Calculated properties

compound	symmetry	system	theory	remark	result
Cu₂GeLi	Fm-3m	at the lattice parameters of LiAg₂Ge	DFT (LDA)	-	average DOS within approximately ±0.2 eV of the Fermi level 0.269 states/eV per atom; mean Fermi velocity ⟨vF⟩ 9.324 10⁵ m/s; elastic constant C11 32.76 GPa; elastic constant C12 19.33 GPa; elastic constant C44 -56.50 GPa
GeIr₂PY	I4mm	-	vdW-DF3-opt2	-	average DOS within approximately ±0.2 eV of the Fermi level 0.365 states/eV per atom
AgAu₅	P4/mmm	-	SOGGA	doubtful	average DOS within approximately ±0.2 eV of the Fermi level 0.250 states/eV per atom
CN₃Zr₄	I4/mmm	-	r2SCAN+rVV10+SOC	-	average DOS within approximately ±0.2 eV of the Fermi level 0.274 states/eV per atom
HfTaNbCu	F-43m	on the lattice of HfTaNbIr	WC	-	average DOS within approximately ±0.2 eV of the Fermi level 0.825 states/eV per atom; mean Fermi velocity ⟨vF⟩ 3.602 10⁵ m/s
Hf₅W	P4/mmm	-	DFT-PBEsol	-	average DOS within approximately ±0.2 eV of the Fermi level 1.457 states/eV per atom; GH 46.74 GPa; VRH-averaged elastic modulus E 124.3 GPa; elastic constant C11 192.8 GPa; elastic constant C12 90.26 GPa; elastic constant C13 100.2 GPa
LaPb₂PdSi	I4mm	at the lattice parameters of LaPdGe₂Si	DFT (LDA)	-	average DOS within approximately ±0.2 eV of the Fermi level 0.244 states/eV per atom
CMo₂NTa₂	P-3m1	-	WC	-	average DOS within approximately ±0.2 eV of the Fermi level 0.557 states/eV per atom
CaLaNi₂Si₄	Amm2	-	DFT (LDA)	-	average DOS within approximately ±0.2 eV of the Fermi level 0.428 states/eV per atom
CoNPdZn₂	P4/mmm	-	r2SCAN+SOC	-	average DOS within approximately ±0.2 eV of the Fermi level 0.509 states/eV per atom
Ge₂SiW₃Zr₃	P-62m	-	DFT-r2SCAN	-	average DOS within approximately ±0.2 eV of the Fermi level 0.967 states/eV per atom
CaGaLaSi	Amm2	-	DFT-HSE06	-	average DOS within approximately ±0.2 eV of the Fermi level 0.310 states/eV per atom; mean Fermi velocity ⟨vF⟩ 3.984 10⁵ m/s